Computed values

Q: What does HSE06 give for Nb replacing Sc (4-fold site) in Sc2CrC2 [C2/m] (sublattice concentration 1/12)?
A: The substitution energy is -0.03 eV.

Q: What does PBEsol give for Fe replacing Ni in NiGe [P4/nmm] (sublattice concentration 1/16)?
A: The substitution energy is 0.24 eV.

Task: estimate the PBEsol result for Fe replacing Mo (next to 6 Mo, 4 Nb and 4 Ti) in Ti2NbMo3 [C2] (sublattice concentration 1/12).
Answer: substitution energy 0.18 eV

Task: estimate the HSE06 result for Pb replacing Ta (next to 4 Mo and 4 W) in ordered TaW0.75Mo0.25 [Pmmm] (sublattice concentration 1/16).
Answer: substitution energy 2.38 eV